Relaxed structures from a DFT study of Te on As's site at the As core of the Frank partial of vacancy type in GaAs (F-43m)

They can include metastable forms and reference structures, such as a clean host or a free molecule. Learned potentials proposed many of the starting structures, and made any amorphous part.

The defect in the dipole's cell (As307Ga308Te), relaxed in r2SCAN:
616
Lattice="21.3215 -21.2769 -1.8854 20.0624 21.2769 1.9412 0 0 16.0337" pbc="T T T"
As 23.969 -11.878 0.049
Ga 26.288 -11.043 0.029
As 26.291 -8.585 0.033
Ga 28.538 -7.618 0.006
As 33.068 -7.458 0.033
Ga 7.867 -6.622 0.049
As 28.512 -5.209 0.021
Ga 24.01 -4.544 0.041
As 7.915 -4.162 0.048
Ga 30.556 -3.884 0.033
As 35.276 -3.737 0.05
Ga 3.357 -2.954 0.027
As 24.108 -2.11 0.04
Ga 29.545 -1.698 0.034
Ga 26.37 -1.222 0.022
As 3.496 -0.47 0.028
As 37.702 -0.357 0.048
As 19.102 -18.345 0.09
Ga 21.491 -17.584 0.092
As 21.582 -15.12 0.071
Ga 23.941 -14.343 0.058
Ga 16.947 -14.101 0.076
As 17.001 -11.635 0.07
Ga 19.348 -10.95 0.065
Ga 12.43 -10.383 0.062
As 19.38 -8.5 0.063
As 12.437 -7.925 0.065
Ga 21.702 -7.755 0.053
Ga 14.809 -7.375 0.055
Ga 35.271 -6.264 0.051
As 21.71 -5.31 0.054
As 14.83 -4.942 0.054
Ga 17.181 -4.323 0.063
Ga 10.258 -3.5 0.116
Ga 37.635 -2.853 0.054
As 17.23 -1.903 0.071
Ga 19.55 -1.172 0.055
Ga 8.448 0.158 0.061
Ga 14.977 2.128 0.229
Ga 12.589 -0.612 0.253
As 10.331 -1.196 0.839
As 12.64 1.772 0.872
Ga 9.471 7.562 1.788
As 7.355 6.183 1.942
As 14.092 7.654 1.925
As 9.532 10.023 1.877
As 16.306 11.026 1.95
Ga 11.682 11.328 1.913
Ga 27.457 -14.292 2.036
As 27.471 -11.788 2.042
Ga 29.685 -10.628 2.015
As 29.759 -8.163 2.031
Ga 25.152 -7.769 2.038
Ga 31.89 -6.789 2.04
As 25.153 -5.317 2.041
Ga 27.411 -4.389 2.025
As 31.886 -4.276 2.039
As 4.49 -3.835 2.036
Ga 6.872 -3.137 2.034
Ga 34.051 -2.937 2.046
As 27.735 -1.957 2.027
Ga 22.994 -1.248 2.044
As 7.046 -0.626 2.033
As 34.06 -0.308 2.038
Ga 4.746 0.316 2.045
Ga 38.949 0.451 2.046
Ga 31.874 0.994 2.028
As 22.995 1.181 2.045
Ga 25.302 1.956 2.031
As 4.956 2.818 2.013
As 32.155 3.478 2.02
Ga 7.376 3.601 2.018
Ga 34.541 4.03 2.022
As 25.306 4.365 2.022
As 18.545 4.528 2.045
Ga 27.651 4.934 2.019
Ga 20.831 5.308 2.026
As 34.651 6.518 2.011
As 27.726 7.369 2.003
As 20.848 7.747 1.992
Ga 30.107 7.873 2.006
Ga 23.162 8.488 1.995
Ga 16.336 8.584 1.963
As 30.124 10.331 1.999
As 23.188 10.93 1.981
Ga 25.528 11.616 1.988
Ga 18.611 11.868 1.963
As 25.563 14.06 1.981
As 18.635 14.323 1.954
Ga 20.976 15.108 1.964
As 21.044 17.566 1.955
As 22.67 -18.407 2.104
Ga 17.934 -17.493 2.091
As 25.113 -15.146 2.07
As 18.061 -15.014 2.078
Ga 20.423 -14.28 2.075
As 20.48 -11.817 2.066
As 13.544 -11.328 2.06
Ga 22.816 -11.047 2.054
Ga 15.9 -10.712 2.071
As 22.843 -8.589 2.052
As 15.919 -8.261 2.069
As 8.969 -7.562 2.056
Ga 18.269 -7.62 2.065
Ga 11.339 -7.002 2.084
As 18.291 -5.183 2.067
As 11.354 -4.559 2.094
Ga 20.607 -4.453 2.058
Ga 13.742 -4.111 2.084
As 20.684 -2.015 2.055
As 13.799 -1.718 2.109
Ga 16.143 -1.087 2.106
As 16.275 1.312 2.103
Ga 18.532 2.097 2.068
Ga 13.996 5.258 2.127
As 11.573 4.74 2.533
As 12.753 1.5 3.386
As 10.85 6.877 3.664
Ga 12.894 8.275 3.907
As 12.89 10.709 3.924
As 15.145 14.248 3.943
As 17.499 17.598 3.947
As 19.966 20.877 3.94
Ga 26.273 -11.04 4.045
As 26.28 -8.58 4.047
Ga 28.513 -7.585 4.027
As 33.072 -7.471 4.042
As 28.496 -5.185 4.038
Ga 24.016 -4.546 4.047
Ga 30.553 -3.882 4.042
As 35.275 -3.738 4.048
Ga 3.339 -2.958 4.03
As 24.113 -2.112 4.046
Ga 29.544 -1.697 4.019
Ga 26.376 -1.227 4.04
As 3.45 -0.475 4.017
As 37.698 -0.356 4.046
Ga 1.13 0.397 4.006
As 30.535 0.5 4.038
Ga 35.354 0.512 4.032
As 26.405 1.154 4.043
Ga 15.043 2.108 4.032
As 8.553 2.596 4.039
As 35.614 3.044 4.029
Ga 3.744 3.652 3.994
As 28.738 4.124 4.042
As 21.921 4.456 4.038
Ga 31.127 4.483 4.037
Ga 24.226 5.198 4.042
Ga 17.434 5.347 4.047
As 31.211 6.942 4.016
Ga 33.577 7.487 4.014
As 24.274 7.628 4
As 17.439 7.78 3.987
Ga 26.614 8.284 3.987
Ga 19.735 8.588 3.997
As 26.641 10.716 3.986
As 19.747 11.035 3.975
Ga 29.016 11.261 4.001
Ga 15.128 11.77 3.952
Ga 22.073 11.801 3.982
As 22.114 14.254 3.972
Ga 24.467 14.975 3.984
Ga 17.463 15.129 3.955
Ga 19.869 18.4 3.954
As 19.096 -18.344 4.101
Ga 21.484 -17.582 4.105
As 21.575 -15.118 4.085
Ga 23.931 -14.339 4.073
Ga 16.946 -14.109 4.08
As 23.958 -11.875 4.064
As 17.003 -11.643 4.07
Ga 19.35 -10.953 4.07
Ga 12.447 -10.41 4.066
As 19.383 -8.503 4.065
As 12.464 -7.967 4.06
Ga 21.706 -7.758 4.057
Ga 14.823 -7.374 4.09
Ga 7.862 -6.621 4.054
Ga 35.271 -6.266 4.056
As 21.715 -5.312 4.057
As 14.853 -4.939 4.104
Ga 17.201 -4.33 4.085
As 7.904 -4.152 4.051
Ga 10.283 -3.645 4.146
Ga 37.632 -2.852 4.06
As 17.284 -1.912 4.092
Ga 19.588 -1.167 4.069
Ga 12.707 -0.795 4.115
Ga 8.226 0.083 4.108
As 19.575 1.264 4.096
Ga 21.87 2.021 4.052
As 15.175 4.503 4.088
Ga 11.028 3.083 4.247
As 10.348 -1.231 4.782
Ga 28.618 1.832 4.798
Ga 9.556 7.319 5.786
As 9.596 9.871 5.833
As 7.346 6.139 5.899
As 13.994 7.521 5.94
Ga 11.682 11.306 5.925
Ga 27.489 -14.312 6.042
As 27.486 -11.804 6.035
Ga 29.714 -10.672 5.957
As 29.772 -8.192 6.004
Ga 31.889 -6.787 6.039
Ga 27.407 -4.38 6.046
As 31.887 -4.271 6.046
As 4.469 -3.845 6.038
As 27.746 -1.952 6.046
As 34.125 -0.337 6.048
Ga 4.654 0.333 6.025
Ga 31.936 0.872 6.039
Ga 25.232 1.917 6.038
As 4.945 2.818 5.998
As 32.153 3.413 6.029
Ga 7.377 3.584 6.01
Ga 34.527 4.019 6.031
As 25.347 4.346 6.027
Ga 27.676 5.067 6.024
Ga 20.812 5.295 6.042
As 34.65 6.506 6.019
As 27.712 7.464 6.011
As 20.859 7.737 5.998
Ga 30.109 7.888 6.015
Ga 16.248 8.514 5.98
Ga 23.17 8.487 6.002
As 30.134 10.34 6.007
As 23.189 10.927 5.988
As 16.28 10.978 5.962
Ga 25.533 11.594 5.996
Ga 18.588 11.843 5.974
As 25.564 14.045 5.988
As 18.621 14.305 5.963
Ga 20.963 15.097 5.972
As 21.03 17.557 5.964
As 22.678 -18.406 6.11
Ga 17.931 -17.49 6.103
As 25.13 -15.146 6.071
As 18.057 -15.01 6.091
Ga 20.418 -14.277 6.087
As 20.475 -11.813 6.079
As 13.548 -11.342 6.073
Ga 22.81 -11.044 6.069
Ga 15.906 -10.738 6.079
As 22.838 -8.585 6.066
As 15.938 -8.296 6.075
Ga 25.146 -7.763 6.052
As 8.974 -7.566 6.059
Ga 18.28 -7.636 6.076
Ga 11.363 -7.09 6.072
As 25.149 -5.312 6.055
As 18.309 -5.203 6.078
As 11.411 -4.665 6.071
Ga 20.619 -4.464 6.067
Ga 13.746 -4.006 6.101
Ga 6.843 -3.161 6.057
Ga 34.068 -2.952 6.054
As 20.698 -2.031 6.068
As 13.849 -1.56 6.142
Ga 23 -1.258 6.055
Ga 16.202 -1.037 6.09
As 6.918 -0.635 6.072
Ga 38.932 0.452 6.058
As 22.956 1.169 6.051
As 16.065 1.367 6.137
Ga 18.396 2.107 6.082
As 18.513 4.534 6.07
Ga 13.898 5.07 6.074
As 12.106 3.432 6.382
As 10.377 -1.197 7.347
Ga 28.618 1.832 7.272
As 10.703 6.856 7.844
Ga 12.826 8.196 7.936
As 12.871 10.659 7.935
Ga 26.287 -11.043 8.045
As 26.29 -8.585 8.05
Ga 28.537 -7.618 8.023
As 33.067 -7.459 8.049
As 28.509 -5.208 8.039
Ga 10.286 -3.624 7.977
Ga 3.338 -2.957 8.039
Ga 26.371 -1.223 8.044
As 3.435 -0.471 8.028
Ga 8.312 0.186 7.969
Ga 1.12 0.399 8.018
As 30.534 0.5 8.038
As 26.405 1.157 8.034
As 8.58 2.813 8.045
As 35.612 3.045 8.04
Ga 3.758 3.655 7.999
As 28.736 4.127 8.011
As 21.929 4.453 8.039
Ga 31.126 4.481 8.018
Ga 24.232 5.197 8.014
As 31.212 6.939 8.017
Ga 33.578 7.478 8.022
As 24.272 7.626 8.011
As 17.448 7.779 7.981
Ga 26.612 8.281 8.031
Ga 19.741 8.586 7.991
As 26.64 10.713 8.01
As 19.748 11.033 7.98
Ga 29.014 11.256 8.009
Ga 15.106 11.754 7.956
Ga 22.072 11.797 7.988
As 15.136 14.24 7.951
As 22.109 14.25 7.979
Ga 24.46 14.965 7.985
Ga 17.455 15.125 7.962
As 17.491 17.596 7.955
Ga 19.861 18.4 7.963
As 19.949 20.878 7.952
As 19.101 -18.344 8.108
Ga 21.49 -17.583 8.111
As 21.581 -15.119 8.09
Ga 23.94 -14.342 8.078
Ga 16.947 -14.103 8.096
As 23.968 -11.877 8.068
As 17.002 -11.638 8.092
Ga 19.348 -10.951 8.086
Ga 12.441 -10.431 8.081
As 19.381 -8.501 8.087
As 12.467 -7.99 8.075
Ga 21.703 -7.755 8.074
Ga 14.828 -7.398 8.07
Ga 7.87 -6.63 8.062
Ga 35.27 -6.264 8.068
As 21.712 -5.31 8.077
As 14.865 -4.968 8.066
Ga 24.012 -4.544 8.062
Ga 17.208 -4.336 8.079
As 7.915 -4.16 8.053
Ga 30.554 -3.885 8.051
As 35.275 -3.737 8.067
Ga 37.632 -2.852 8.073
As 24.11 -2.11 8.065
As 17.291 -1.918 8.082
Ga 29.545 -1.699 8.05
Ga 19.593 -1.173 8.075
Ga 12.696 -0.604 8.125
As 37.7 -0.356 8.071
Ga 35.354 0.513 8.064
As 19.583 1.259 8.052
Ga 21.875 2.019 8.054
As 15.117 4.517 8.117
Ga 17.39 5.349 8.079
Ga 14.965 2.11 8.236
Ga 10.725 4.344 8.159
As 12.62 1.73 8.906
Ga 9.472 7.562 9.803
As 14.092 7.653 9.94
As 9.531 10.023 9.893
Ga 11.682 11.328 9.929
Ga 29.685 -10.628 10.031
As 29.759 -8.163 10.047
Ga 11.343 -7.038 10.046
As 11.373 -4.596 10.011
Ga 27.411 -4.389 10.044
As 4.486 -3.836 10.043
Ga 6.868 -3.152 10.045
As 27.734 -1.957 10.049
As 13.819 -1.734 10.038
As 7.012 -0.623 9.985
Ga 4.712 0.326 10
Ga 31.874 0.993 10.047
Ga 25.301 1.954 10.048
As 4.947 2.823 10.019
As 32.155 3.477 10.038
Ga 7.362 3.615 10.022
Ga 34.541 4.03 10.043
As 25.304 4.362 10.038
Ga 27.649 4.93 10.035
Ga 20.832 5.308 10.041
As 7.351 6.189 9.951
As 34.652 6.515 10.035
As 27.724 7.363 10.019
As 20.848 7.747 10.009
Ga 30.104 7.865 10.022
Ga 23.162 8.486 10.011
Ga 16.336 8.583 9.978
As 30.126 10.321 10.013
As 23.188 10.929 9.997
As 16.305 11.024 9.966
Ga 25.528 11.612 10.002
Ga 18.609 11.866 9.979
As 25.564 14.058 9.992
As 18.631 14.321 9.97
Ga 20.97 15.104 9.979
As 21.031 17.563 9.971
As 22.678 -18.409 10.121
Ga 17.936 -17.493 10.111
As 25.117 -15.151 10.087
As 18.062 -15.014 10.099
Ga 20.424 -14.281 10.096
Ga 27.458 -14.292 10.054
As 20.48 -11.817 10.087
As 27.472 -11.789 10.057
As 13.544 -11.329 10.097
Ga 22.816 -11.048 10.074
Ga 15.899 -10.714 10.094
As 22.843 -8.59 10.073
As 15.921 -8.263 10.098
Ga 25.152 -7.77 10.058
As 8.967 -7.57 10.067
Ga 18.27 -7.62 10.09
Ga 31.89 -6.79 10.058
As 25.153 -5.318 10.061
As 18.292 -5.183 10.098
Ga 20.608 -4.452 10.082
As 31.886 -4.276 10.057
Ga 13.76 -4.129 10.076
Ga 34.051 -2.937 10.064
As 20.682 -2.015 10.092
Ga 22.992 -1.248 10.072
Ga 16.163 -1.088 10.076
As 34.06 -0.307 10.058
Ga 38.949 0.452 10.072
As 22.994 1.179 10.062
As 16.28 1.312 10.107
Ga 18.538 2.098 10.077
As 18.546 4.528 10.06
Ga 13.998 5.258 10.141
As 11.574 4.736 10.55
Te 10.309 -1.206 11.401
As 12.806 1.525 11.417
As 10.848 6.874 11.681
Ga 12.895 8.272 11.923
As 12.89 10.707 11.941
Ga 28.514 -7.585 12.045
Ga 10.267 -3.752 12.042
Ga 3.355 -2.953 12.047
Ga 29.543 -1.697 12.036
As 3.507 -0.471 12.039
Ga 1.166 0.393 12.028
Ga 15.087 2.139 12.047
As 35.615 3.044 12.05
Ga 3.75 3.646 12.017
As 31.211 6.941 12.034
Ga 33.576 7.486 12.041
As 24.272 7.625 12.016
As 17.444 7.789 12.004
Ga 26.612 8.279 12.002
Ga 19.739 8.593 12.014
As 26.639 10.711 12
As 19.748 11.039 11.991
Ga 29.014 11.253 12.013
Ga 15.128 11.77 11.968
Ga 22.074 11.801 11.998
As 15.145 14.248 11.96
As 22.114 14.255 11.987
Ga 24.466 14.971 11.994
Ga 17.463 15.129 11.973
As 17.498 17.598 11.965
Ga 19.868 18.401 11.974
As 19.967 20.878 11.973
As 19.103 -18.345 12.119
Ga 21.493 -17.586 12.124
As 21.58 -15.122 12.103
Ga 23.937 -14.344 12.093
Ga 16.946 -14.107 12.1
As 23.961 -11.879 12.081
As 17.002 -11.641 12.093
Ga 19.349 -10.952 12.09
Ga 26.275 -11.043 12.063
Ga 12.436 -10.373 12.091
As 26.282 -8.582 12.065
As 19.382 -8.502 12.089
As 12.439 -7.915 12.087
Ga 21.705 -7.758 12.078
As 33.073 -7.471 12.059
Ga 14.809 -7.361 12.108
Ga 7.849 -6.645 12.07
Ga 35.272 -6.266 12.074
As 21.713 -5.312 12.081
As 28.498 -5.186 12.056
As 14.828 -4.923 12.129
Ga 24.014 -4.547 12.067
Ga 17.182 -4.319 12.104
As 7.883 -4.178 12.065
Ga 30.554 -3.882 12.06
As 35.276 -3.738 12.065
Ga 37.634 -2.852 12.079
As 24.11 -2.113 12.072
As 17.223 -1.899 12.12
Ga 19.545 -1.166 12.093
Ga 26.373 -1.228 12.062
Ga 12.821 -0.789 12.058
As 37.701 -0.356 12.07
Ga 8.104 0.179 12.064
As 30.534 0.5 12.056
Ga 35.355 0.513 12.053
As 26.403 1.153 12.061
As 19.567 1.265 12.111
Ga 21.866 2.018 12.067
As 8.54 2.645 12.051
As 28.737 4.123 12.059
As 15.188 4.527 12.104
As 21.918 4.453 12.053
Ga 31.126 4.482 12.054
Ga 24.224 5.195 12.058
Ga 17.448 5.359 12.063
Ga 11.038 3.08 12.27
Ga 28.616 1.832 12.816
Ga 9.558 7.322 13.808
As 9.598 9.873 13.849
As 7.347 6.149 13.921
Ga 11.683 11.306 13.943
Ga 29.716 -10.672 13.975
As 29.773 -8.192 14.021
As 4.963 2.812 14.019
As 32.153 3.414 14.046
Ga 7.38 3.601 14.05
As 25.345 4.346 14.044
Ga 27.675 5.068 14.041
As 34.65 6.509 14.043
As 13.996 7.526 13.958
As 27.712 7.466 14.028
As 20.858 7.735 14.015
Ga 30.11 7.891 14.031
Ga 16.25 8.519 13.998
Ga 23.169 8.484 14.019
As 30.131 10.345 14.023
As 23.186 10.924 14.005
As 16.282 10.982 13.979
Ga 25.53 11.587 14.011
Ga 18.591 11.847 13.991
As 25.552 14.037 14.001
As 18.626 14.309 13.98
Ga 20.969 15.101 13.989
As 21.041 17.562 13.98
As 22.69 -18.409 14.13
Ga 17.933 -17.491 14.119
As 25.136 -15.153 14.09
As 18.059 -15.011 14.107
Ga 20.42 -14.279 14.103
Ga 27.493 -14.313 14.067
As 20.477 -11.815 14.095
As 27.488 -11.805 14.054
As 13.538 -11.317 14.094
Ga 22.812 -11.045 14.085
Ga 15.9 -10.726 14.096
As 22.84 -8.587 14.083
As 15.923 -8.281 14.096
Ga 25.148 -7.765 14.069
As 8.968 -7.555 14.079
Ga 18.27 -7.628 14.093
Ga 11.334 -6.974 14.097
Ga 31.89 -6.788 14.056
As 25.151 -5.314 14.072
As 18.29 -5.193 14.098
As 11.336 -4.513 14.126
Ga 20.605 -4.461 14.084
Ga 27.408 -4.381 14.063
As 31.888 -4.272 14.063
Ga 13.703 -3.977 14.119
As 4.49 -3.835 14.055
Ga 6.874 -3.161 14.085
Ga 34.069 -2.952 14.071
As 20.67 -2.027 14.087
As 27.748 -1.952 14.062
Ga 22.981 -1.258 14.073
Ga 16.092 -1.031 14.121
As 7.055 -0.641 14.128
As 34.123 -0.338 14.065
Ga 4.749 0.315 14.06
Ga 38.949 0.452 14.076
Ga 31.934 0.873 14.056
As 22.95 1.169 14.069
Ga 25.228 1.916 14.055
Ga 18.393 2.103 14.101
Ga 34.527 4.021 14.051
As 18.513 4.533 14.088
Ga 13.907 5.076 14.094
Ga 20.812 5.292 14.059
As 13.7 -1.528 14.208
As 16.058 1.376 14.16
As 12.112 3.442 14.404
Ga 28.617 1.834 15.289
As 10.705 6.853 15.863
Ga 1.162 0.394 16.036
Ga 3.771 3.645 16.023
As 28.736 4.129 16.028
Ga 31.126 4.483 16.034
Ga 24.232 5.198 16.031
As 31.21 6.943 16.034
Ga 33.574 7.495 16.04
As 24.274 7.629 16.029
As 17.453 7.788 15.999
Ga 12.825 8.195 15.955
Ga 26.614 8.285 16.048
Ga 19.746 8.592 16.008
As 12.873 10.66 15.953
As 26.643 10.719 16.028
As 19.752 11.038 15.997
Ga 29.019 11.265 16.027
Ga 15.107 11.755 15.974
Ga 22.076 11.802 16.006
As 15.139 14.242 15.968
As 22.116 14.256 15.996
Ga 24.468 14.973 16.004
Ga 17.459 15.127 15.98
As 17.499 17.598 15.972
Ga 19.873 18.401 15.981
As 19.977 20.878 15.972
As 30.532 0.501 16.055
Ga 35.356 0.512 16.078
As 26.404 1.158 16.05
As 19.574 1.26 16.074
Ga 21.871 2.018 16.074
As 8.595 2.817 16.073
As 35.614 3.043 16.055
As 15.129 4.532 16.137
As 21.928 4.453 16.058
Ga 17.399 5.36 16.096
Ga 10.715 4.338 16.182
